InAlP2 (P-4m2) with Cd on 6.25% of the In sites (6.8×10²⁰ cm⁻³) (ordered alloy, periodic array of neutral dopants, at the undoped r2SCAN lattice) was studied in r²SCAN (remark: not checked against measurements), where its mean stress-free linear lattice strain equals -0.018 %, its strain along the c axis if the cell were allowed to relax equals 0.357 %, its stress-free strain perpendicular to c equals -0.205 %, its solute lattice expansion coefficient (linear strain per solute number density) equals -0.26 Å^3 and its calculated Eg(strained) − Eg(unstrained) for the dopant-induced lattice strain alone equals -0.020 eV.